{"formula": "monoclinic Ga3B5N4As4", "sg": "Cm, #8", "xc": "LDA", "remark": "doubtful", "DOS within ~0.4 eV of E_F [states/eV per atom]": 0.130}
{"formula": "D022 tantalum trialuminide", "case": "W_Ta, 1 in every 9 substituted", "xc": "LDA", "DOS within ~0.4 eV of E_F [states/eV per atom]": 0.217}
{"formula": "tetragonal CaCu6As2", "sg": "P4/mmm, #123", "case": "V_As⁰, 36-atom supercell", "xc": "HSEsol", "DOS within ~0.4 eV of E_F [states/eV per atom]": 0.221}
{"formula": "monoclinic Cu2GeTe3 (copper germanium telluride)", "sg": "Cm, #8", "case": "Ir_Ge, 1 in every 5 substituted", "xc": "r2SCAN+SOC", "DOS within ~0.4 eV of E_F [states/eV per atom]": 0.277}
{"formula": "triclinic AuSe6Br2", "sg": "P-1, #2", "case": "Te_Br, 1 in every 6 substituted", "xc": "r2SCAN", "DOS within ~0.4 eV of E_F [states/eV per atom]": 0.249}
{"formula": "monoclinic Ta2PdS6", "sg": "C2/m, #12", "case": "Te_S (site 2 of 3), 1 in every 18 substituted", "xc": "MS0", "DOS within ~0.4 eV of E_F [states/eV per atom]": 0.099}
{"formula": "CeRhP", "sg": "I41md", "xc": "r2SCAN", "DOS within ~0.4 eV of E_F [states/eV per atom]": 2.094}
{"formula": "rhombohedral CaIr2RhAl4", "sg": "R-3m, #166", "xc": "HSE12", "DOS within ~0.4 eV of E_F [states/eV per atom]": 0.116}